Formula; Space group; System; Functional; Remark; Net spin moment of the cell [μB]; Largest spin moment on one atom [μB]
La3NbO7; Cmcm; Ca substituting for La (4-fold site), 16.7% Ca; GAM; -; 1; 0.121
ZrTi3O8; P-4m2; neutral Ti interstitial, 48-atom cell; r2SCAN+D3(BJ)-ATM; doubtful: the moment doesn't fit the electron count, so bands are partly filled on this k-mesh; 0.694; 0.249
ZrSn2O6; P-31m; Sc substituting for Zr, 1 in 6; r2SCAN; -; 1; 0.072
bixbyite In2O3; Ia-3, #206; Ni substituting for In (NiIn) (site 1 of 2), 1-in-16 replacement; PBEsol; -; 0.926; 0.702